Crystal & Symmetry & Case & experiment & Theory & Result \\
\hline
AlB2NSb2 & P3m1 & - & - & LDA & frequency of the lowest Γ-point optical mode (negative values denote imaginary frequencies) 67.05 cm^-1 \\
cobalt phosphosulfide & Pmn2_1, #31 & - & - & PET-OMat-S (machine-learned potential) & frequency of the lowest Γ-point optical mode (negative values denote imaginary frequencies) 189.9 cm^-1 \\
Hf2Cu2GeSiSb2 & P-4m2 & - & - & GGA-PBEsol & frequency of the lowest Γ-point optical mode (negative values denote imaginary frequencies) 61.99 cm^-1 \\
HfAuAg & I4mm, #107 & - & - & HSE & frequency of the lowest Γ-point optical mode (negative values denote imaginary frequencies) 98.74 cm^-1 \\
Hg3Zn4S3Te4 & R3m, #160 & - & - & PET-OMat-S (machine-learned potential) & frequency of the lowest Γ-point optical mode (negative values denote imaginary frequencies) 17.00 cm^-1 \\
Cd8S6TeSe & Pm & - & - & SevenNet-0 (machine-learned potential) & frequency of the lowest Γ-point optical mode (negative values denote imaginary frequencies) 31.65 cm^-1 \\
Mo2CoNi2Si4 & P3m1, #156 & - & - & PET-OMat-S (machine-learned potential) & frequency of the lowest Γ-point optical mode (negative values denote imaginary frequencies) 106.6 cm^-1 \\
Sr3Mg3In2Ga & P-62m, #189 & - & - & PET-OMAD-S (machine-learned potential) & frequency of the lowest Γ-point optical mode (negative values denote imaginary frequencies) 60.98 cm^-1 \\
Mg2ZnO3 & I4/mmm & -0.5% biaxial strain in the (100) plane & - & GGA-PBEsol & frequency of the lowest Γ-point optical mode (negative values denote imaginary frequencies) 159.8 cm^-1; orientationally averaged electronic relative permittivity εr,∞ 3.825; orientationally averaged refractive index in the long-wavelength limit 1.956 \\
Pd6Mg2B & Fm-3m, #225 & - & - & MACE-MPA-0 (machine-learned potential) & frequency of the lowest Γ-point optical mode (negative values denote imaginary frequencies) 67.32 cm^-1 \\
RbZnP & P-6m2, #187 & - & - & PET-MAD-S 1.6 (machine-learned potential) & frequency of the lowest Γ-point optical mode (negative values denote imaginary frequencies) 83.47 cm^-1 \\
Sc4GeAsTe2 & P2/m, #10 & - & - & GGA-PBEsol & frequency of the lowest Γ-point optical mode (negative values denote imaginary frequencies) 80.02 cm^-1 \\
W2Ru7Pt & P3m1, #156 & - & - & GGA-PBEsol & frequency of the lowest Γ-point optical mode (negative values denote imaginary frequencies) 44.66 cm^-1 \\
WMoO6 & R3m & - & - & PET-MAD-S 1.6 (machine-learned potential) & frequency of the lowest Γ-point optical mode (negative values denote imaginary frequencies) -51.62 cm^-1 \\
C28H14Cl2N4 & P-1, #2 & - & - & r2SCAN+D3(BJ) & frequency of the lowest Γ-point optical mode (negative values denote imaginary frequencies) 48.73 cm^-1 \\
Co3PdNi2 & P3m1, #156 & - & - & EAM (force field) & frequency of the lowest Γ-point optical mode (negative values denote imaginary frequencies) 59.14 cm^-1 \\
InGaSeTe & R3m & - & - & r2SCAN+D3(BJ) & frequency of the lowest Γ-point optical mode (negative values denote imaginary frequencies) 16.97 cm^-1 \\
GeSeTe & - & isolated sheet, under an in-plane biaxial strain of -0.5% & - & SOGGA & frequency of the lowest Γ-point optical mode (negative values denote imaginary frequencies) 77.90 cm^-1 \\
antifluorite magnesium silicide & - & under uniaxial strain of +2.4% in the [111] direction & - & PBEsol+D3(BJ) & frequency of the lowest Γ-point optical mode (negative values denote imaginary frequencies) 276.6 cm^-1 \\
RbO4Cl & P4_2/nmc, #137 & - & RbO4Cl (rhombic): refractive index 1.4701 (single value listed) & GGA-PBEsol & frequency of the lowest Γ-point optical mode (negative values denote imaginary frequencies) 38.57 cm^-1; orientationally averaged electronic relative permittivity εr,∞ 2.197; orientationally averaged refractive index in the long-wavelength limit 1.482; double refraction (ne − no) 0.001 \\
Hf2FeCu & P4/mmm, #123 & - & - & GGA-PBEsol & frequency of the lowest Γ-point optical mode (negative values denote imaginary frequencies) 78.22 cm^-1 \\
ZnIn2PbAs4 & I-42m, #121 & - & - & r²SCAN & frequency of the lowest Γ-point optical mode (negative values denote imaginary frequencies) 52.41 cm^-1 \\
TiAgCo2 & P4/mmm & - & - & GGA-PBEsol & frequency of the lowest Γ-point optical mode (negative values denote imaginary frequencies) 114.7 cm^-1 \\
MnFeCoNi5 & Amm2 & - & - & MACE-MPA-0 (machine-learned potential) & frequency of the lowest Γ-point optical mode (negative values denote imaginary frequencies) 143.4 cm^-1 \\
FeCuO3 & R-3, #148 & - & - & GGA-PBEsol & frequency of the lowest Γ-point optical mode (negative values denote imaginary frequencies) 135.4 cm^-1 \\
MoAl8 & I4/mmm, #139 & - & - & PET-OMat-S (machine-learned potential) & frequency of the lowest Γ-point optical mode (negative values denote imaginary frequencies) 106.3 cm^-1 \\
ZrCoNiCu & Pmmm & - & - & HSE & frequency of the lowest Γ-point optical mode (negative values denote imaginary frequencies) 145.1 cm^-1 \\
FeGaZn & Pmmm, #47 & - & - & MACE-MPA-0 (machine-learned potential) & frequency of the lowest Γ-point optical mode (negative values denote imaginary frequencies) 121.6 cm^-1 \\
ZrHfSe2Te2 & P2/m, #10 & - & - & rVV10 & frequency of the lowest Γ-point optical mode (negative values denote imaginary frequencies) 55.25 cm^-1 \\
lithium aluminum disulfide & I-42d, #122 & - & - & PET-OMat-S (machine-learned potential) & frequency of the lowest Γ-point optical mode (negative values denote imaginary frequencies) 134.2 cm^-1 \\
mercury tungstate & I4_1/a, #88 & - & - & r²SCAN & frequency of the lowest Γ-point optical mode (negative values denote imaginary frequencies) 67.82 cm^-1 \\
VMnGaC & P6_3mc, #186 & - & - & MACE-MPA-0 (machine-learned potential) & frequency of the lowest Γ-point optical mode (negative values denote imaginary frequencies) 91.57 cm^-1 \\